DFT results

* Ti5VNiPd (Pmm2, #25), (100) biaxial strain, ε = +1.5%: r2SCAN meta-GGA (remark: without LO-TO splitting) highest optical phonon frequency at Γ 315 cm⁻¹